DFT results

| crystal | symmetry | method | remark | result |
|---|---|---|---|---|
| ScCuIn$_5$ | #123 | DFT-r2SCAN | - | bulk modulus K 66 GPa |
| Ba$_2$Pt$_3$In$_5$ | #72 | DFT-r2SCAN | - | free-carrier plasma frequency 3.33 eV; root mean square (RMS) electron velocity on the Fermi surface 4.68 ×10⁵ m/s; electrical resistivity times electron MFP 22.4 ×10⁻¹⁶ Ω m²; minimum plasma energy ħω_p 2.79 eV; largest principal plasma frequency 3.76 eV; ρλ product along the best axis 16.4 ×10⁻¹⁶ Ω m² |
| NaYCoWO$_6$ | #4 | r²SCAN+U | - | VB1–VB2 splitting in the spin channel of the VBM 0.00 eV |
| RhGe2 | I4/mcm | DFT-r2SCAN | - | bare Drude plasma energy 5.59 eV; minimum unscreened ħω_p over polarizations 4.85 eV; lowest plasmon energy ħω_pl 18.57 eV; plasmonic quality factor −ε$_1$/ε$_2$ at 633 nm 0.08; opaque-surface solar absorptance α$_{sol}$ 42 %; visible light transmittance of a 10 nm film 24 % |
| TaVSn | #63 | DFT-r2SCAN | - | density of electronic states at ε$_F$ 0.58 per eV per atom |
| CaAu$_2$Ge$_2$ | #139 | DFT-r2SCAN | - | volume-normalized absorption cross section of a small nanosphere in water (400–700 nm) 23 μm²/μm³; volume-normalized absorption cross section of a small nanosphere in water (700–1350 nm) 6.0 μm²/μm³ |
| CeTe3 | Cmcm | r²SCAN+rVV10 | - | magnetic moment 0.20 μB/atom |
| AgHg$_2$BS$_4$ | #31 | DFT-r2SCAN | - | bulk/shear modulus ratio 3.13; longitudinal sound velocity 3.85 km s⁻¹; transverse elastic wave velocity v$_t$ 1.83 km s⁻¹; Debye-averaged speed of sound 2.05 km s⁻¹; characteristic Debye temperature Θ 222 K; κ$_{ph}$,min 0.55 W m-1 K-1 |
| CoAuSe$_2$ | #194 | DFT-r2SCAN | - | Fermi-level density of states g(E$_F$) in the presence of SOC 0.10 per eV per atom |
| Sr$_2$CaMoO$_6$ | #225 | r²SCAN shifted to the HSE06 gap | - | static index of refraction (electronic only) 2.10; high-frequency relative permittivity 4.42; refractive index n (λ = 589 nm) 2.18; reciprocal dispersive power 17; direct-transition absorption onset at α = 1 × 10⁴ cm⁻¹ 3.83 eV; calculated E$_{onset}$ − E$_g$ 0.41 eV |
| CdSnSbAs | #24 | r²SCAN+rVV10 | - | elastic shear modulus 21.9 GPa; tensile modulus 57.3 GPa; Poisson ratio (ν) 0.31; ρ$_{calc}$ 5.71 g/cc; incompressibility K 50.1 GPa; universal elastic anisotropy (A$_U$) 0.71 |
| Pt$_3$Te$_2$ | #15 | DFT-r2SCAN | - | Bader partial charge averaged over Pt sites -0.33 e; Bader partial charge averaged over Te sites 0.49 e |
| Ti$_2$N$_2$F | #139 | DFT-r2SCAN | - | real part of the dielectric function at 633 nm 1.9; imaginary dielectric function ε$_2$(633 nm) 3.3 |
| Ti$_5$NiPd$_4$ | #123 | DFT-r2SCAN | - | free-carrier plasma frequency 4.05 eV; root mean square (RMS) electron velocity on the Fermi surface 3.20 ×10⁵ m/s; electrical resistivity times electron MFP 10.5 ×10⁻¹⁶ Ω m²; minimum plasma energy ħω_p 3.91 eV; largest principal plasma frequency 4.13 eV; ρλ product along the best axis 9.58 ×10⁻¹⁶ Ω m² |
| LiPdPt$_6$ | #225 | DFT-r2SCAN | - | electric field gradient V$_{zz}$ at Li 0.00 ×10²¹ V/m²; electric field gradient V$_{zz}$ at Pd 0.00 ×10²¹ V/m² |
| MgMnCr2Se6 | R3 | DFT-r2SCAN | - | Bader partial charge averaged over Mg sites 1.67 e; Bader partial charge averaged over Mn sites 1.19 e; Bader partial charge averaged over Cr sites 1.26 e; Bader partial charge averaged over Se sites -0.90 e |
| Rb3Tb3NpS8 | R-3m | r²SCAN+rVV10 | 4f levels left out | E_above_hull 20 meV atom⁻¹; ρ$_{calc}$ 4.71 g/cc; μ$_{net}$ without 4f moments 0.00 μB per formula unit; SOC-corrected formation energy -2.095 eV per atom |
| KPdP | P21/c | r²SCAN+rVV10 | - | volume per atom 23.7 Å^3/atom |
| SrCa2F6 | I4/mmm | r²SCAN shifted to the HSE06 gap | - | static index of refraction (electronic only) 1.46; high-frequency relative permittivity 2.14; refractive index n (λ = 589 nm) 1.47; birefringence Δn at long wavelengths 0.001; birefringence value (Δn) at λ = 589 nm 0.001; reciprocal dispersive power 110 |
| BaNiIn$_3$ | #107 | DFT-r2SCAN | - | R at λ = 450 nm 51 %; R at λ = 550 nm 51 %; R at λ = 633 nm 54 %; R at λ = 650 nm 55 % |
| HfPt$_{12}$In$_3$ | #123 | DFT-r2SCAN | - | E$_f$ -0.64 eV per atom |
| FrNbTe$_3$ | #186 | DFT-HSE06 | - | calculated band gap including spin-orbit coupling 0.00 eV |
| Sc6Mg2C | Fm-3m | DFT-r2SCAN | - | nearest-neighbour bond length d(Sc–C) 2.25 angstrom; nearest-neighbour bond length d(Sc–Mg) 3.27 angstrom |
| Ca$_3$MnNb$_3$N$_8$ | #166 | DFT-r2SCAN | - | occupation n_3d per Mn atom 5.1; DOS-weighted average of E − E$_F$ over occupied Mn 3d states -4.15 eV; occupation n_4d per Nb atom 2.9; DOS-weighted average of E − E$_F$ over occupied Nb 4d states -4.74 eV; occupation n_2p per N atom 4.3; DOS-weighted average of E − E$_F$ over occupied N 2p states -3.90 eV |